First-principles data

| Formula | Symmetry | Functional | Volume-specific absorption cross-section σ_abs/V of a small sphere in H₂O (400–700 nm) [μm²/μm³] | Volume-specific absorption cross-section σ_abs/V of a small sphere in H₂O (700–1350 nm) [μm²/μm³] |
|---|---|---|---|---|
| La2PdPt3Al2 | P3m1 | DFT-r2SCAN | 20 | 6.5 |